Computed values

formula & symmetry & theory & result \\
\hline
Au$_{2}$Cu$_{4}$Pt$_{3}$ & C2/m, #12 & r2SCAN meta-GGA & bare conduction-electron plasma energy E$_{p}$ 5.04 eV; lowest bare plasma energy over all polarisations 4.65 eV; plasmonic FOM (−Re ε/Im ε) at 633 nm 0.54; solar-weighted absorptance of an optically thick sample 33 %; daylight transmittance of a 10 nm film 25 %; hyperbolic bandwidth 0.00 eV \\
AgRh2F11 & I4/mcm & r2SCAN meta-GGA & K/μ 4.03; longitudinal sound velocity 3.44 km s⁻¹; v$_{t}$ 1.49 km s⁻¹; Debye sound velocity v$_{D}$ 1.68 km s⁻¹; characteristic Debye temperature Θ 205 K; minimum lattice contribution to the thermal conductivity 0.60 W/m-K \\